Computed values

When ordered Mg₀.₇₅Cd₀.₂₅ZnZr (space group I4mm) is calculated with HSE06, the formation energy is -0.1 eV per atom.
When FrGaTe₂ (space group P6₃/mmc) is calculated with PET-MAD-S 1.6 (machine-learned potential), the formation energy is -0.5 eV per atom.
When MgPt₃O₈ (space group R3̄m) is calculated with GGA-PBEsol (remark: doubtful: it includes the strain energy of another functional's geometry), the formation energy is -0.8 eV per atom.
When Cs₅F₄I (space group C2/m) is calculated with AM05, the formation energy is -2.6 eV per atom.